Simulation summary

Crystal	Symmetry	System	Functional	Remark	Surface energy per unit area [J m-2]
SnSi	I-4m2	(100) surface, 8.0 Å film	SevenNet-0 (machine-learned potential)	-	0.27
monoclinic As1 In3 P1 Sb1 (0 1 0) surface	#8	film thickness 4.4 Å	r²SCAN	-	0.44
orthorhombic tantala (0 1 0) surface	#65	film thickness 13.0 Å	vdW-DF	doubtful: it includes the strain energy of another functional's geometry	0.63
tetragonal Co1 Hf1 Ni1 Si2 (1 0 0) surface	#119	film thickness 5.5 Å	PBEsol	-	2.64
monoclinic As1 Fe1 Ga1 Mn1 (0 0 1) surface	#4	film thickness 9.4 Å	SevenNet-0 (machine-learned potential)	-	0.92
CrB-type vanadium monoboride (0 0 1) surface	-	film thickness 10.4 Å	SevenNet-0 (machine-learned potential)	-	3.28
rhombohedral As1 Ga1 In1 N1 (11-20) surface	#160	film thickness 5.6 Å	PBE	-	0.14
IrO2	P42/mnm	(100) surface, 6.8 Å film	MACE-MPA-0 (machine-learned potential)	-	1.70